DFT results

r2SCAN gives a substitutional Na impurity at the Mg site in double perovskite MoMgBa2O6 (on 1 of 4 sublattice sites) a lattice constant a of 8.152 Å, a mean distance from the doped site to its 6 nearest neighbours of 2.205 Å and a change in volume per atom of 2.128 %.
optB88-vdW predicts that a substitutional Te impurity at the S site (site 2 of 5) in Sn3Ge2S5Se5 [P1] (on 1 of 10 sublattice sites) (remark: doubtful: it includes the strain energy of another functional's geometry) has a substitution energy of 0.77 eV.